Simulation summary

Q: What does harmonic transition-state theory on RPBE//rev-vdW-DF2 give for the conversion of adsorbed CCHCH₂CHCCH₂CH₂CHO and adsorbed oxygen into adsorbed CCHCH₂CCCH₂CH₂CHO and adsorbed OH on Ru(0001)?
A: The log10 of the forward rate constant in s⁻¹ (200 °C, per site at unit coverages) is 0.5, the log10 of the forward rate constant in s⁻¹ (300 °C, per site at unit coverages) is 2.7, the log10 of the forward rate constant in s⁻¹ (400 °C, per site at unit coverages) is 4.3 and the log10 of the backward rate constant in s⁻¹ (300 °C, per site at unit coverages) is 2.0.

Task: estimate the harmonic transition-state theory on RPBE//rev-vdW-DF2 result for *BHI → *BI + *H over Mo(321) (remark: a lower path, on which other bonds change too, may exist; further bonds break past the saddle).
Answer: log10 of the forward rate constant in s⁻¹ (200 °C) 7.0, log10 of the forward rate constant in s⁻¹ (300 °C) 8.1, log10 of the forward rate constant in s⁻¹ (400 °C) 8.9 and log10 of the backward rate constant in s⁻¹ (300 °C, per site at unit coverages) 5.0

Q: What does harmonic transition-state theory on RPBE//rev-vdW-DF2 give for the reaction H2O* → OH* + H* on Rh(111) precovered with 7.0 Cl per nm² (1.01 nm² cell)?
A: The log10 of the forward rate constant in s⁻¹ (200 °C) is -2.1, the log10 of the forward rate constant in s⁻¹ (300 °C) is 0.6, the log10 of the forward rate constant in s⁻¹ (400 °C) is 2.6, the log10 of the backward rate constant in s⁻¹ (300 °C, per site at unit coverages) is 9.7 and the log10 of the reaction probability per collision from the gas (300 °C, if the layer doesn't block it) is -15.8.

Q: What does harmonic transition-state theory on rev-vdW-DF2 give for the reaction SiH₃SiH₂* → SiH₃* + SiH₂* on Si-terminated MnP-type RhSi(011) (axes b < a < c) (remark: this method missed its lab check on barriers; an adsorbate has partly split; the saddle has no imaginary mode on a rigid slab; the saddle is mainly another motion than the bond's breaking)?
A: The log10 of the forward rate constant in s⁻¹ (200 °C) is 8.2, the log10 of the forward rate constant in s⁻¹ (300 °C) is 9.0 and the log10 of the forward rate constant in s⁻¹ (400 °C) is 9.6.

Task: estimate the harmonic transition-state theory on rev-vdW-DF2 result for *PH₃ → *PH₂ + *H over Ir(111) (remark: this method missed its lab check on barriers; the saddle is mainly another motion than the bond's breaking).
Answer: log10 of the forward rate constant in s⁻¹ (200 °C) 9.2, log10 of the forward rate constant in s⁻¹ (300 °C) 9.7, log10 of the forward rate constant in s⁻¹ (400 °C) 10.0, log10 of the backward rate constant in s⁻¹ (300 °C, per site at unit coverages) 3.5 and log10 of the reaction probability per collision from the gas (300 °C) 0.0